With r2SCAN, we obtain for MnSc3Se6 [R3] a shortest Mn–Se bond length of 2.60 Å and a shortest Sc–Se bond length of 2.67 Å.
Calculations on C24H32CdN4O14S2 [P-1] with r2SCAN+rVV10 yield a shortest H–O bond length of 0.97 Å, a shortest N–H bond length of 1.02 Å, a shortest H–C bond length of 1.08 Å, a shortest C–O bond length of 1.24 Å, a shortest N–C bond length of 1.33 Å and a smallest carbon–carbon separation d_min of 1.38 Å.
Calculations on Pd6AuZn2 [P42/mnm] with r2SCAN yield a shortest Pd–Zn bond length of 2.68 Å and a shortest Pd–Au bond length of 2.73 Å.
With r2SCAN+rVV10, we obtain for C7H5BrO2 [C2/c] a shortest H–O bond length of 1.01 Å, a shortest C–H bond length of 1.08 Å, a shortest C–O bond length of 1.23 Å, a smallest carbon–carbon separation d_min of 1.38 Å and a shortest C–Br bond length of 1.90 Å.
With r2SCAN+rVV10, we obtain for CsRbAsH [Cm] a shortest As–H bond length of 1.55 Å, a shortest Rb–H bond length of 3.06 Å and a shortest Cs–H bond length of 3.21 Å.
With r2SCAN, we obtain for Ti8Sn [I4/mmm] a smallest titanium–titanium separation d_min of 2.82 Å and a shortest Ti–Sn bond length of 2.94 Å.
Calculations on SrTiSi2O7 [Cmcm] with r2SCAN yield a shortest Si–O bond length of 1.59 Å, a shortest Ti–O bond length of 1.66 Å and a shortest Sr–O bond length of 2.66 Å.
With r2SCAN, we obtain for CrNi14As [P4/mmm] a smallest nickel–nickel separation d_min of 2.46 Å, a shortest Cr–Ni bond length of 2.49 Å and a shortest Ni–As bond length of 2.49 Å.
With r2SCAN+U, we obtain for Mg2CoTa2O8 [C2/c] a shortest Ta–O bond length of 1.83 Å, a shortest Mg–O bond length of 1.98 Å and a shortest Co–O bond length of 2.07 Å.
Calculations on RaCeO3 [Imma] with r2SCAN yield a shortest Ce–O bond length of 2.25 Å and a shortest Ra–O bond length of 2.82 Å.
Calculations on Sc5Ir4Ag [P4/mmm] with r2SCAN yield a shortest Sc–Ir bond length of 2.76 Å and a shortest Sc–Ag bond length of 2.99 Å.
Calculations on CsGdO2 [R-3m] with r2SCAN yield a shortest Gd–O bond length of 2.37 Å and a shortest Cs–O bond length of 3.09 Å.
With r2SCAN, we obtain for Sr3Pd7Au2 [R-3m] a smallest palladium–palladium separation d_min of 2.75 Å, a shortest Pd–Au bond length of 2.76 Å, a shortest Sr–Pd bond length of 3.15 Å and a shortest Sr–Au bond length of 3.20 Å.
With r2SCAN, we obtain for Ti2GaGe [P21/m] a shortest Ga–Ge bond length of 2.54 Å, a shortest Ti–Ga bond length of 2.59 Å and a shortest Ti–Ge bond length of 2.61 Å.
Calculations on Rb7Au5H2 [Immm] with r2SCAN yield a shortest Au–H bond length of 1.64 Å, a shortest Rb–H bond length of 2.81 Å and a shortest Rb–Au bond length of 3.49 Å.
With r2SCAN+U, we obtain for BaCu2(AsO4)2 [P-1] a shortest As–O bond length of 1.68 Å, a shortest Cu–O bond length of 1.89 Å and a shortest Ba–O bond length of 2.78 Å.